Calculated properties

Task: estimate the HSE06 result for Ga at a substitutional site next to a Fe interstitial defect in c-Si (charge 0, spin 3/2, about C3v symmetry, nucleus: Fe with 9 Si at 2.44 to 2.80 Å and 1 Ga at 2.49 Å, part of the defect and with the most spin).
Answer: local spin population from Voronoi analysis 2.799 electrons, l = 0 projected spin population in the atom's PAW sphere 0.017 electrons, integrated p spin density inside the atomic PAW sphere 0.017 electrons and d-orbital spin population in the atom's PAW sphere 2.727 electrons